Calculated properties

Within r2SCAN+rVV10, the (10-17) facet of Co2Fe5 (space group No. 166) is found to have a work function of 5.0 eV.
Within r2SCAN meta-GGA, the (111) facet of Ag3CsTe3 (space group No. 223) is found to have a work function of 4.7 eV.
The (310) facet of Sc8C2N3 (space group No. 12) was studied in r2SCAN meta-GGA, where its work function equals 3.2 eV.
The (131) facet of Nb2TaC2 (space group No. 15) was studied in r2SCAN meta-GGA, where its work function equals 3.8 eV.
The (010) facet of HfSc5N5 (space group No. 12) was studied in r2SCAN meta-GGA, where its work function equals 2.3 eV.
Within r2SCAN meta-GGA, the (110) facet of AlCrFe2 (space group No. 225) is found to have a work function of 4.7 eV.
Within r2SCAN meta-GGA, the (001) facet of Au2Mg3 (space group No. 139) is found to have a work function of 3.2 eV.
The (001) facet of Ir2Mn (space group No. 139) was studied in r2SCAN+rVV10, where its work function equals 5.4 eV.
The (40-1) facet of In3Te2Se2 (space group No. 12) was studied in r2SCAN+rVV10, where its work function equals 4.5 eV.
The (103) surface of Sc4OsPt3 (space group P4/mmm) was studied in r2SCAN meta-GGA, where its work function equals 3.7 eV.
Within r2SCAN meta-GGA, the (041) facet of AlFe2B2 MAB phase is found to have a work function of 4.7 eV.
Within r2SCAN meta-GGA, the (111) facet of Ir3Ti5 (space group No. 123) is found to have a work function of 4.1 eV.
The (211) facet of fcc Zn was studied in r2SCAN meta-GGA, where its work function equals 4.1 eV. Experimentally, Zn (P63/mmc) has a work function of 4.33 eV (polycrystal or average over low-index faces).
Within r2SCAN meta-GGA, the (100) surface of Zr4NiCu (space group I422) (no spin) is found to have a work function of 3.7 eV.
The (102) facet of Zn3Ho2Ca (space group No. 123) was studied in r2SCAN meta-GGA, where its work function equals 3.3 eV.
The (120) facet of AlBa2Ge2 (space group No. 72) was studied in r2SCAN meta-GGA, where its work function equals 2.3 eV.
Within r2SCAN meta-GGA, the (211) facet of Rh2HfSc (space group No. 225) is found to have a work function of 3.5 eV.
Within r2SCAN meta-GGA, the (2-1-12) facet of InCu8 (space group No. 162) is found to have a work function of 4.6 eV.
Within r2SCAN meta-GGA, the (21-31) facet of ZrLa6O12 (space group No. 148) is found to have a work function of 5.4 eV.
Within r2SCAN meta-GGA, the (10-11) facet of CrTiC2 (space group No. 194) is found to have a work function of 4.6 eV.
Within r2SCAN meta-GGA, the (20-21) facet of Ni2Co3Y (space group No. 191) is found to have a work function of 3.9 eV.
Within r2SCAN meta-GGA, the (510) surface of Sc5O2 (space group C2/c) is found to have a work function of 3.4 eV.
The (10-12) surface of Sc10Ge3Sb3 (space group P-62m) was studied in r2SCAN meta-GGA, where its work function equals 3.6 eV.
Within r2SCAN meta-GGA, the (221) facet of ordered Ba0.5Sr0.5MoO3 (space group No. 225) is found to have a work function of 3.5 eV.